First-principles data

GGA-PBEsol run on CsZn2As2 in I4/mmm finished: cell volume per atom = 25 A^3/atom
r²SCAN run on Cs2MgSiO4 in Cmc21 finished: cell volume per atom = 19 A^3/atom